{"compound": "Cd4S2SeTe", "space_group": "P3m1, trigonal", "system": "P3m1 order with 30% unlike pairs", "method": "MACE-MPA-0 (machine-learned potential)", "energy relative to the P3m1 ordering with 40% unlike pairs [meV per atom]": 1.173}
{"compound": "In2GaAlN4", "space_group": "P3m1, trigonal", "system": "P3m1 order with 20% unlike pairs", "method": "MACE-MPA-0+D3(BJ) (machine-learned potential)", "energy relative to the P3m1 ordering with 40% unlike pairs [meV per atom]": 8.569}
{"compound": "SnSSe", "space_group": "P3m1", "system": "P3m1 order with 20% unlike pairs", "method": "rev-vdW-DF2", "energy relative to the P3m1 ordering with 40% unlike pairs [meV per atom]": -0.104}
{"compound": "Cd2HgZnS4", "space_group": "P3m1, trigonal", "system": "P3m1 order with 10% unlike pairs", "method": "Stillinger-Weber (force field)", "energy relative to the P3m1 ordering with 40% unlike pairs [meV per atom]": -0.586}
{"compound": "TaNbMo2C2", "space_group": "P3m1, trigonal", "system": "P3m1 order with 30% unlike pairs", "method": "PBE", "remark": "doubtful: it includes the strain energy of another functional's geometry", "energy relative to the P3m1 ordering with 40% unlike pairs [meV per atom]": 3.975}
{"compound": "Ga2InAlP4", "space_group": "P3m1, trigonal", "system": "P3m1 order with 30% unlike pairs", "method": "PET-OMat-S (machine-learned potential)", "energy relative to the P3m1 ordering with 40% unlike pairs [meV per atom]": -0.962}
{"compound": "Hg4S2SeTe", "space_group": "P3m1, trigonal", "system": "P3m1 order with 10% unlike pairs", "method": "PBE", "remark": "doubtful: it includes the strain energy of another functional's geometry", "energy relative to the P3m1 ordering with 40% unlike pairs [meV per atom]": -0.663}
{"compound": "Hg2MgZnS4", "space_group": "P3m1, trigonal", "system": "P3m1 order with 20% unlike pairs", "method": "PET-MAD-S 1.6+D3(BJ) (machine-learned potential)", "energy relative to the P3m1 ordering with 40% unlike pairs [meV per atom]": 0.786}
{"compound": "Mg2CdZnO4", "space_group": "P3m1, trigonal", "system": "P3m1 order with 20% unlike pairs", "method": "PBE+D3(BJ)", "remark": "doubtful: it includes the strain energy of another functional's geometry", "energy relative to the P3m1 ordering with 40% unlike pairs [meV per atom]": 8.494}